When BaAgTeF in P4/nmm is calculated with r2SCAN+rVV10, the theoretical density is 6.63 g/cc, the signed distance to the hull of all other phases (positive above) is -56 meV atom⁻¹ and the cohesive energy per atom is 4.39 eV per atom.